DFT results

Formula  Symmetry  Case  Method  Remark  Result  measured
Ca2FeIrO6  C2/m  Sn atom occupying an Ir lattice site, substituted fraction x = 1/4  DFT (r2SCAN)  not the ground state; doubtful  lattice constant a 9.427 Å; lattice constant b 5.473 Å; lattice constant c 5.498 Å; mean distance from the doped site to its 6 nearest neighbours 2.040 Å; change in volume per atom 1.353 %  -
Nb5P6Ta  C2  Se atom occupying a P lattice site (site 1 of 4), substituted fraction x = 1/18  DFT (r2SCAN)  -  lattice constant a 4.722 Å; lattice constant b 11.50 Å; lattice constant c 7.462 Å; mean distance from the doped site to its 6 nearest neighbours 2.594 Å; change in volume per atom 0.590 %  -
Cd2HgTe3  Cc  -  hybrid DFT (HSE06)  -  lattice constant a 8.038 Å; lattice constant b 13.92 Å; lattice constant c 8.041 Å; density 6.330 g/cm³; mean distance to the nearest neighbour 2.841 Å; β of the conventional cell 109.5 °  -
γ-GaSe  -  Mo atom occupying a Ga lattice site (site 2 of 2), substituted fraction x = 1/14  r²SCAN+D3(BJ)  -  lattice constant a 3.780 Å; lattice constant c 23.92 Å; mean distance from the doped site to its 4 nearest neighbours 2.506 Å; change in volume per atom 0.524 %  -
HfIrRh2  P4/mmm  Ag atom occupying a Rh lattice site, substituted fraction x = 1/16  DFT (r2SCAN)  -  lattice constant a 3.923 Å; lattice constant c 3.951 Å; mean distance from the doped site to its 12 nearest neighbours 2.811 Å; change in volume per atom 0.591 %  -
GaGeO3  P-31m  Sn atom occupying a Ga lattice site, 25% Sn doping  DFT (r2SCAN)  -  lattice constant a 5.072 Å; lattice constant c 6.071 Å; mean distance from the doped site to its 6 nearest neighbours 2.077 Å; change in volume per atom 8.118 %  -
BaPdAg2Ga4  R-3m  -  DFT (r2SCAN)  -  lattice constant a 4.406 Å; lattice constant c 29.56 Å  -
1T-Te2Ti  P-3m1  -  r²SCAN+rVV10  -  lattice constant a 3.783 Å; lattice constant c 6.605 Å  a = 3.76, c = 6.52 Å (CdI2 type)
Ca4Ni  R-3m  Cu atom occupying a Ni lattice site, substituted fraction x = 1/7  DFT (r2SCAN)  -  lattice constant a 7.913 Å; lattice constant c 9.687 Å; mean distance from the doped site to its 6 nearest neighbours 2.873 Å; change in volume per atom 0.985 %  -
CoSn2  I4/mcm  Sb substituting for Sn, 1 in 16  DFT (r2SCAN)  -  lattice constant a 6.298 Å; lattice constant c 5.457 Å; mean distance from the doped site to its 15 nearest neighbours 3.140 Å; change in volume per atom 0.145 %  -
BBi2Sc4  I4/mmm  Sn atom occupying a Bi lattice site, substituted fraction x = 1/10  DFT (r2SCAN)  -  lattice constant a 4.601 Å; lattice constant c 15.09 Å; mean distance from the doped site to its 9 nearest neighbours 3.135 Å; change in volume per atom -0.311 %  -
Mo8Pt3W  P2/m  -  DFT (r2SCAN)  -  lattice constant a 5.592 Å; lattice constant b 3.938 Å; lattice constant c 8.838 Å  -